Calculated properties

| Compound | Symmetry | Functional | Lanthanum electric field gradient (Vzz) [×10²¹ V/m²] | ηQ(La) | Size of the La NMR quadrupolar coupling CQ [MHz] | Highest nuclear quadrupole resonance frequency of lanthanum [MHz] | Ruthenium electric field gradient (Vzz) [×10²¹ V/m²] | ηQ(Ru) |
|---|---|---|---|---|---|---|---|---|
| La2Ru2Ga2B | C2/m | r²SCAN | 5.36 | 0.23 | 26.7 | 5.69 | 6.62 | 0.28 |